Calculated properties

formula; symmetry; case; functional; remark; result
B2 AlPd; -; magnesium substituting for palladium (MgPd), substituted fraction x = 1/16; r2SCAN+D3(BJ)-ATM+SOC; -; electronic density of states near the Fermi level (within about 0.4 eV) 0.305 states/eV per atom
Ga3In5Se6Te2; Cm; isolated sheet, 1 monolayer; PET-OMAD-S+D3(BJ) (machine-learned potential); -; cleavage energy 0.5 J/m2
CaCu2Si; R-3m; (10-10) face, slab thickness = 4.7 Å; DFT-PBEsol; -; electronic density of states near the Fermi level (within about 0.2 eV) 0.600 states/eV per atom
SSb2Y3; P-3m1; (10-10) face, slab thickness = 14.4 Å; DFT (r2SCAN); -; E_surf 1.4 J/m2
InPd6Ti; P4/mmm; neutral antisite indium on the titanium sublattice (InTi), 32-atom host supercell; DFT-PBEsol; -; electronic density of states near the Fermi level (within about 0.4 eV) 0.590 states/eV per atom
C3Si2Ti; P3m1; (11-20) face, slab thickness = 9.4 Å; DFT (LDA); -; electron affinity χ 4.2 eV
HfZr7C4N; R3m; -; BEEF-vdW; doubtful: the average over energy may be far from the value at the Fermi level itself, and can even change the other way; electronic density of states near the Fermi level (within about 0.4 eV) 0.393 states/eV per atom
Au10CaCu2; P-1; neutral interstitial nitrogen (N_{i}), 26-atom supercell, elemental reference states; DFT-PBEsol; -; formation enthalpy 2.3 eV
O8Sc2V3; C2/m; (100) face, slab thickness = 14.9 Å; DFT-PBEsol; -; "electronic density of states near the Fermi level (within about 0.2 eV) 0.466 states/eV per atom; electron spin polarization in an energy window around E_F 79.94 %; highest spin magnetic moment among all atomic sites 1.377 Bohr magnetons"
Ge6TeS5; Cm; -; rev-vdW-DF2; -; orientationally averaged effective hole mass (harmonic average) 0.223 m0
FrMnSb; P4/nmm; -; hybrid DFT (HSE06); -; "calculated largest energy gap near the Fermi level 1.306 eV; calculated HOMO-LUMO energy gap ΔE_HL 1.306 eV; highest spin magnetic moment among all atomic sites 4.618 Bohr magnetons"
SrBi2O6; P-31m; Ba substituting for Sr, 1 in 6; MACE-MPA-0 (machine-learned potential); -; ΔE_sub 0.2 eV